At the r2SCAN+rVV10 level, TiCr<sub>2</sub> (Fd-3m) shows a G-modulus of 81 GPa and a Young modulus of 216 GPa.

According to r²SCAN, MgAlCrS<sub>4</sub> (Imma) has a G-modulus of 39 GPa and a Young modulus of 101 GPa.

According to r²SCAN, Ti4CN3 (R-3m) has a G-modulus of 206 GPa and a Young modulus of 499 GPa.

At the r²SCAN level, Zn<sub>2</sub>TiON<sub>2</sub> (P2<sub>1</sub>) shows a G-modulus of 55 GPa and a Young modulus of 147 GPa.

According to r²SCAN, SrSc4O6 (Cmcm) has a G-modulus of 86 GPa and a Young modulus of 219 GPa.

According to r2SCAN+rVV10, half-Heusler titanium nickel tin has a G-modulus of 78 GPa and a Young modulus of 198 GPa. Experimentally, it has a shear modulus of 67.5 GPa (half-Heusler, isotropic polycrystal, printed as c44, RUS) and a Young's modulus of 171.6 GPa (half-Heusler, polycrystal, RUS).

At the r²SCAN level, Hf<sub>3</sub>Co<sub>2</sub>In<sub>3</sub> (P-62m) shows a G-modulus of 69 GPa and a Young modulus of 175 GPa.

At the r2SCAN+U level, Co<sub>2</sub>Mn<sub>3</sub>O<sub>8</sub> (Pmn2<sub>1</sub>) shows a G-modulus of 68 GPa and a Young modulus of 180 GPa.